Compound	Symmetry	Case	Functional	Result
(0001) C40 vanadium disilicide surface	-	thickness t = 10.5 Å	LDA	N(E) within ~0.2 eV of EF 0.851 states/eV per atom; spin polarization P close to the Fermi level -1.84 %; maximum local spin moment 0.408 Bohr magnetons
cubic La2MnGa6	Fm-3m	-	PBEsol	B0 83 GPa